First-principles data

Compound & Case & Functional & Remark & Result \\
\hline
non-crystalline In–Ga–Zn oxide with [In]:[Ga]:[Zn] = 2:1:2 & O vacancy holding one H (charge +1) & r²SCAN & not checked against measurements; a learned potential made the glass; with the core hole its sign may differ; some sites include a lasting rearrangement of the glass & 1σ of the initial-state O 1s ΔBE across 21 sites (mean over O within 4 Å of the defect, vs. the same atoms without the defect) 0.09 eV \\
non-crystalline In–Ga–Zn oxide with [In]:[Ga]:[Zn] = 5:1:3 & O vacancy (charge +2) & r²SCAN & not checked against measurements; a learned potential made the glass; with the core hole its sign may differ; some sites aren't minima in HSE06; some sites include a lasting rearrangement of the glass & 1σ of the initial-state O 1s ΔBE across 27 sites (mean over O within 4 Å of the defect, vs. the same atoms without the defect) 0.15 eV \\